Computed values

Zr2Si(101) (I4/mcm)/Te2SO7(010) (Pmn21) was studied in r2SCAN+rVV10 with HSE06 band edges (remark: this method failed a lab check: a barrier's change between two metals on one substrate), where its ΦBn equals 1.78 eV and its ΦBp equals 3.05 eV.

the ScH2/GaAs(110) metal-semiconductor junction was studied in r2SCAN with HSE06 band edges (remark: this method failed its lab check), where its ΦBn equals 0.59 eV and its ΦBp equals 0.63 eV.

amorphous Hf0.8Sr0.2O1.31N0.33 on 4H-SiC was studied in r2SCAN with hybrid band edges (remark: a learned potential made the glass; this method failed a lab check: barrier for electrons), where its ΔEc (Hf0.8Sr0.2O1.31N0.33 relative to 4H-SiC) equals 0.457 eV.

PaAs(100) (Fm-3m)/InGaP2(001) (P-4m2) [zincblende (100)] was studied in r2SCAN+rVV10 with HSE06 band edges (remark: this method failed a lab check: a barrier's change between two metals on one substrate), where its ΦBn equals 0.76 eV and its ΦBp equals 1.02 eV.

Within r2SCAN+rVV10 with HSE06 band edges, PdGa(100) (P213)/LaNbO4(110) (C2/c) (remark: this method failed a lab check: a barrier's change between two metals on one substrate) is found to have a ΦBn of 2.24 eV and a ΦBp of 3.02 eV.

Within r2SCAN+rVV10 with HSE06 band edges, PrHg(100) (Pm-3m)/Cu2ZnSnS4(100) (I-4) (remark: this method failed a lab check: a barrier's change between two metals on one substrate; 4f levels left out) is found to have a ΦBn of 0.23 eV and a ΦBp of 1.10 eV.

Within r2SCAN with HSE06 band edges, PdCu3 on diamond(111) (remark: this method failed its lab check) is found to have a ΦBn of 4.33 eV and a ΦBp of 0.96 eV.

Within r2SCAN with HSE06 band edges, TiSi2 on Si(111), with segregated Te (remark: this method failed its lab check) is found to have a ΦBn of 0.38 eV and a ΦBp of 0.74 eV.

Within r2SCAN+rVV10 with HSE06 band edges, MnAl(001) (P4/mmm)/Cu2HgGeS4(001) (I-42m) (remark: this method failed a lab check: a barrier's change between two metals on one substrate) is found to have a ΦBn of 0.52 eV and a ΦBp of 0.57 eV.

Within r2SCAN with hybrid band edges, a-Zn0.9Zr0.1O1.1/4H-SiC (remark: a learned potential made the glass; this method failed a lab check: barrier for electrons) is found to have a ΔEc (Zn0.9Zr0.1O1.1 relative to 4H-SiC) of -1.522 eV.

VN(100) (Fm-3m)/SnO(001) (P4/nmm) was studied in r2SCAN+rVV10 with HSE06 band edges (remark: this method failed a lab check: a barrier's change between two metals on one substrate), where its ΦBn equals -0.21 eV and its ΦBp equals 0.45 eV.

Within r2SCAN with HSE06 band edges, the VPt/GaSb(001) metal-semiconductor junction (remark: this method failed its lab check) is found to have a ΦBn of 0.37 eV and a ΦBp of 0.17 eV.

PdAs2(100) (Pa-3)/SnF4(001) (I4/mmm) was studied in r2SCAN+rVV10 with HSE06 band edges (remark: this method failed a lab check: a barrier's change between two metals on one substrate), where its ΦBn equals 0.12 eV and its ΦBp equals 5.42 eV.

YMg(100) (Pm-3m)/SiO2(101) (P43212) was studied in r2SCAN+rVV10 with HSE06 band edges (remark: this method failed a lab check: a barrier's change between two metals on one substrate), where its ΦBn equals 2.06 eV and its ΦBp equals 5.53 eV.

Within r2SCAN with hybrid band edges, a-Si0.6La0.4O1.8/GaN (remark: a learned potential made the glass; this method failed a lab check: barrier for electrons) is found to have a ΔEc (Si0.6La0.4O1.8 relative to GaN) of 3.129 eV.

the YS/GaN(000-1) metal-semiconductor junction was studied in r2SCAN with HSE06 band edges (remark: this method failed its lab check), where its ΦBn equals 0.52 eV and its ΦBp equals 2.64 eV.

the Pd2As/6H-SiC(0001) metal-semiconductor junction was studied in r2SCAN with HSE06 band edges (remark: this method failed its lab check), where its ΦBn equals 1.18 eV and its ΦBp equals 1.73 eV.

Within r2SCAN+rVV10 with HSE06 band edges, ZrMo2(111) (Fd-3m)/TiS2(0001) (P-3m1) (remark: this method failed a lab check: a barrier's change between two metals on one substrate) is found to have a ΦBn of 0.25 eV and a ΦBp of 0.36 eV.

Ag2F(10-10) (P-3m1)/BaTiO3(11-20) (R3m) was studied in r2SCAN+rVV10 with HSE06 band edges (remark: this method failed a lab check: a barrier's change between two metals on one substrate), where its ΦBn equals 1.77 eV and its ΦBp equals 1.89 eV.

Within r2SCAN+rVV10 with HSE06 band edges, Ag(111) (Fm-3m)/Ba2OTe(001) (P4/nmm) (remark: this method failed a lab check: a barrier's change between two metals on one substrate) is found to have a ΦBn of 0.65 eV and a ΦBp of 1.76 eV.

Within HSE, (11-20)-oriented Sc3Si5 contact on (001)-oriented silicon, with tellurium substituted for silicon at the interface (1.12×10¹⁴/cm²) (remark: a lone dopant may differ; an idealized interface; the same calculation in r2SCAN failed its lab check) is found to have an n-type Schottky barrier height of 0.16 eV and a ΦBp of 0.99 eV.

the Tb/GaSb(001) metal-semiconductor junction was studied in r2SCAN with HSE06 band edges (remark: this method failed a lab check: a barrier's change between two contacts on one III–V crystal; this method failed a lab check: a barrier's change between two nitrides or other such compounds on Si or Ge; 4f levels left out), where its ΦBn equals -0.10 eV and its ΦBp equals 0.64 eV.

amorphous Hf0.6La0.4O1.54N0.17 on GaN was studied in r2SCAN with hybrid band edges (remark: a learned potential made the glass; this method failed a lab check: barrier for electrons), where its ΔEc (Hf0.6La0.4O1.54N0.17 relative to GaN) equals 1.654 eV.

the Ta2O5(100)–Ta(110) interface was studied in r2SCAN+rVV10 with HSE06 band edges, where its ΦBn equals 1.09 eV. Experimentally, Ta on Ta2O5 has a Schottky barrier for electrons of 1.5 eV (passive or anodic film on its parent metal, in electrolyte, internal photoemission).

Within r2SCAN+rVV10 with HSE06 band edges, Pm-3m ThTe(100) on I-4 ZnGa2Se4(100) (remark: this method failed a lab check: a barrier's change between two metals on one substrate) is found to have a ΦBn of 0.78 eV and a ΦBp of 1.65 eV.

Within r2SCAN+rVV10 with HSE06 band edges, MgPd(110) (Pm-3m)/ZrO2(100) (P42/nmc) (remark: this method failed a lab check: a barrier's change between two metals on one substrate) is found to have a ΦBn of 1.53 eV and a ΦBp of 4.16 eV.

Pm-3m PdCu3(100) on P21/c TaON(100) was studied in r2SCAN+rVV10 with HSE06 band edges (remark: this method failed a lab check: a barrier's change between two metals on one substrate), where its ΦBn equals 0.35 eV and its ΦBp equals 2.73 eV.

ScPd3(111) (Pm-3m)/Cs2O(0001) (R-3m) was studied in r2SCAN+rVV10 with HSE06 band edges (remark: this method failed a lab check: a barrier's change between two metals on one substrate), where its ΦBn equals 1.66 eV and its ΦBp equals 0.60 eV.

a-La0.7B0.3O1.5/GaN was studied in r2SCAN with hybrid band edges (remark: a learned potential made the glass; this method failed a lab check: barrier for electrons), where its ΔEc (La0.7B0.3O1.5 relative to GaN) equals 2.053 eV.

Within r2SCAN+rVV10 with HSE06 band edges, Pd3Te2(010) (Cmcm)/KF(100) (Fm-3m) (remark: this method failed a lab check: a barrier's change between two metals on one substrate) is found to have a ΦBn of 3.88 eV and a ΦBp of 4.52 eV.

Within r2SCAN with HSE06 band edges, the TaRh3/Ga2AsP(001) metal-semiconductor junction (remark: this method failed its lab check) is found to have a ΦBn of 0.86 eV and a ΦBp of 0.95 eV.

the LaGe/InGaAs2(001) metal-semiconductor junction was studied in r2SCAN with HSE06 band edges (remark: this method failed its lab check), where its ΦBn equals -0.14 eV and its ΦBp equals 0.65 eV.